Computed values

We ran r2SCAN on an O atom (bonded to 1 In, 1 Ga and 1 Zn; 3.08 Å from the defect) at an O vacancy holding one H (charge +1; as H on metal; the missing O was bonded to 2 In and 1 Ga; nearest metals Ga at 1.9 Å, In at 2.3 Å, In at 2.6 Å, Zn at 2.8 Å and In at 3.1 Å) in amorphous InGaZnO₄ cooled from the melt at 270 K/ps (remark: such values missed their lab check; a learned potential made the glass) and found that its oxygen-17 quadrupolar coupling C_Q is 4.95 MHz and its quadrupolar asymmetry parameter ηQ is 0.35.